Computed values

When InAlMo2O8 (space group P-3m1) is calculated with DFT (LDA) (remark: doubtful: it includes the strain energy of another functional's geometry), the energy of formation is -2.34 eV per atom.
We ran optB88-vdW on MgZn2Ir (space group Fm-3m) and found that its energy of formation is -0.22 eV per atom.
We ran DFT-PBEsol on BeHgZnTe3 (space group Imm2) and found that its energy of formation is -0.26 eV per atom.
When ZnCd2O3 (space group Cc) is calculated with PBEsol+D3(BJ) (remark: doubtful: it includes the strain energy of another functional's geometry), the energy of formation is -1.15 eV per atom.
When MgMoPd6 (space group P4/mmm) is calculated with DFT-HSE06, the energy of formation is -0.38 eV per atom.
We ran DFT-HSE06 on Ca4PBr5 (space group C2/m) and found that its energy of formation is -2.08 eV per atom.
When Rb2Li2ThO4 (space group C2/m) is calculated with DFT-PBEsol, the energy of formation is -2.32 eV per atom.
When Zr3PtSe8 (space group P-3m1) is calculated with BEEF-vdW, the energy of formation is -1.09 eV per atom.
When AgCuAl (space group I4mm) is calculated with PET-OMAD-S (machine-learned potential), the energy of formation is -0.12 eV per atom.
When VZn (space group P21/m) is calculated with PET-MAD-S 1.6 (machine-learned potential), the energy of formation is -0.07 eV per atom.
When Cd2HgSSe2 (space group P3m1) is calculated with MACE-MPA-0 (machine-learned potential), the energy of formation is -0.48 eV per atom.
When Ir6Al2B (space group Fm-3m) is calculated with DFT-r2SCAN, the energy of formation is -0.44 eV per atom.